First-principles data

Q: What does r²SCAN give for Pb3Ge11 (R3m) (on the lattice of Sn3Ge11)?
A: The density of states within about 0.4 eV of the Fermi level is 0.102 states/eV per atom.

Q: What does LDA give for Al3N2Sb (P3m1) (remark: doubtful)?
A: The density of states within about 0.4 eV of the Fermi level is 0.200 states/eV per atom.